formula  space group  method  bulk modulus [GPa]
Hg16Cd15PtO16Se16  P1  r²SCAN  56
Ba3Ca2Si2N6  C2/c  r²SCAN  83